Calculated properties

| compound | space group | case | functional | remark | result |
|---|---|---|---|---|---|
| ReVS3Se | P3m1 | - | optB88-vdW | - | density of electronic states g(E) within roughly 0.2 eV on either side of the Fermi level 0.868 states/eV per atom |
| Cs₂BaPtO₄ | I4̄m2 | - | AM05 | - | density of electronic states g(E) within roughly 0.2 eV on either side of the Fermi level 1.301 states/eV per atom |
| Nb₃Co₄Zn | R3̄m | - | DFT-LDA | - | density of electronic states g(E) within roughly 0.2 eV on either side of the Fermi level 1.010 states/eV per atom; spin polarisation near the Fermi level -7.09 %; maximum atom-resolved spin moment 1.054 μB |
| Pb₄GeSn₃ | Cmm2 | uniaxial strain ε = +2.4% along [001] | DFT (PBEsol) | - | density of electronic states g(E) within roughly 0.2 eV on either side of the Fermi level 0.209 states/eV per atom; E(ε) − E(0) 1.917 meV atom⁻¹; uniaxial normal stress (compression negative) 0.629 GPa |
| MnCo₂Pd | P4mm | under 3 GPa | PBEsol+SOC | - | density of electronic states g(E) within roughly 0.2 eV on either side of the Fermi level 0.767 states/eV per atom; maximum atom-resolved spin moment 3.478 μB; largest absolute orbital contribution to an atom's magnetic moment 0.086 μB |
| SrLaAgCu | F-43m | on the lattice of CaLaAgCu | HSEsol | - | density of electronic states g(E) within roughly 0.2 eV on either side of the Fermi level 0.663 states/eV per atom; mean magnitude of the group velocity on the Fermi surface 4.497 10⁵ m/s |
| B₄AlSb₃As₂ | Imm2 | uniaxial strain ε = +2.25% along [001] | HSE06 hybrid DFT | - | density of electronic states g(E) within roughly 0.2 eV on either side of the Fermi level 0.028 states/eV per atom; E(ε) − E(0) 4.022 meV atom⁻¹; uniaxial normal stress (compression negative) 3.349 GPa |
| MgSc₂C | R3̄m | at the lattice parameters of MgSc₂O | HSE06 hybrid DFT | - | density of electronic states g(E) within roughly 0.2 eV on either side of the Fermi level 0.444 states/eV per atom; mean magnitude of the group velocity on the Fermi surface 2.887 10⁵ m/s |
| AuCu3Zn4 | P4/mmm | - | r2SCAN+SOC | - | density of electronic states g(E) within roughly 0.2 eV on either side of the Fermi level 0.242 states/eV per atom |
| LaAu₂AgAl₂ | P3̄m1 | at the lattice parameters of SrAu₂AgAl₂ | r2SCAN meta-GGA | - | density of electronic states g(E) within roughly 0.2 eV on either side of the Fermi level 0.468 states/eV per atom; Drude plasma energy ħω_p averaged over directions 5.079 eV; in-plane Drude plasma frequency 5.812 eV; c-axis Drude plasma frequency 3.133 eV; direction-averaged ρλ 14.03 10⁻¹⁶ Ω m²; in-plane ρλ product 11.09 10⁻¹⁶ Ω m² |
| Sc₂NbAlC | P4/mmm | at the lattice parameters of Sc₂ZrAlC | HSE06 hybrid DFT | - | density of electronic states g(E) within roughly 0.2 eV on either side of the Fermi level 0.444 states/eV per atom |
| Ti6PtIn | Pm-3 | - | DFT (PBEsol) | - | density of electronic states g(E) within roughly 0.2 eV on either side of the Fermi level 1.210 states/eV per atom; VRH shear modulus G 61.33 GPa; VRH-averaged elastic modulus E 160.9 GPa; elastic stiffness c11 245.2 GPa; elastic stiffness c12 90.89 GPa; elastic stiffness c44 52.58 GPa |
| TiCu₂Ge | P4/mmm | - | OFR2 | - | density of electronic states g(E) within roughly 0.2 eV on either side of the Fermi level 0.601 states/eV per atom; mean magnitude of the group velocity on the Fermi surface 3.543 10⁵ m/s |
| ZrTiTe₄ | P2/m | -1.2% equibiaxial strain in (100) | HSE06+D3(BJ) | doubtful | density of electronic states g(E) within roughly 0.2 eV on either side of the Fermi level 0.256 states/eV per atom |
| Mg3Pd4In2 | P-3m1 | - | r2SCAN meta-GGA | - | density of electronic states g(E) within roughly 0.2 eV on either side of the Fermi level 0.339 states/eV per atom |
| TlInS | Cmcm | -0.8% equibiaxial strain in (001) | DFT (PBEsol) | - | density of electronic states g(E) within roughly 0.2 eV on either side of the Fermi level 0.200 states/eV per atom; E(ε) − E(0) 0.915 meV atom⁻¹; half-trace of the in-plane stress tensor (compression negative) -0.705 GPa |
| ScNiRhSi₂ | I4̄m2 | - | r2SCAN meta-GGA | - | density of electronic states g(E) within roughly 0.2 eV on either side of the Fermi level 0.568 states/eV per atom |
| Sc₃HfN₄ | Cmmm | - | MS1 | - | density of electronic states g(E) within roughly 0.2 eV on either side of the Fermi level 0.139 states/eV per atom |
| LaNiCuGa | R3m | uniaxial strain ε = +1.5% along [11̄00] | DFT-LDA | - | density of electronic states g(E) within roughly 0.2 eV on either side of the Fermi level 0.683 states/eV per atom; mean magnitude of the group velocity on the Fermi surface 4.080 10⁵ m/s |
| TaV₃Ge₂C₂ | P3m1 | - | r2SCAN+SOC | - | density of electronic states g(E) within roughly 0.2 eV on either side of the Fermi level 0.510 states/eV per atom |
| ZrPd₂Sn | P6₃/mmc | - | r2SCAN+rVV10 | - | density of electronic states g(E) within roughly 0.2 eV on either side of the Fermi level 0.595 states/eV per atom |
| Ta₈MnMo | P1̄ | under 10 GPa | DFT-LDA | - | density of electronic states g(E) within roughly 0.2 eV on either side of the Fermi level 0.889 states/eV per atom |
| Zr₂HfN | P6₃/mmc | at the lattice parameters of Zr₂TiN | MS-PBEl | - | density of electronic states g(E) within roughly 0.2 eV on either side of the Fermi level 0.825 states/eV per atom |
| Bf-TiB | - | - | r2SCAN-L | - | density of electronic states g(E) within roughly 0.2 eV on either side of the Fermi level 0.506 states/eV per atom; mean magnitude of the group velocity on the Fermi surface 3.880 10⁵ m/s |